zinc-blende BeS (F-43m, No. 216); BLYP; volume 14.9 Å³ per atom
Ge5SSe2Te2 (R3m, No. 160); SevenNet-0 (machine-learned potential); volume 25.8 Å³ per atom